DFT results

With GGA-PBEsol, we obtain for V2Si (vanadium silicide) (No. 139) a frequency of the lowest Γ-point optical mode (negative values denote imaginary frequencies) of 301.6 1/cm.

With SevenNet-0 (machine-learned potential), we obtain for LaAg3O4 (lanthanum silver oxide) (No. 223) a frequency of the lowest Γ-point optical mode (negative values denote imaginary frequencies) of -126.6 1/cm.